Simulation summary

A (110) surface slab of LuCd (~13 Å thick, outermost Cd replaced by In) was studied in HISS+SOC, where its calculated bandgap energy equals 0.00 eV.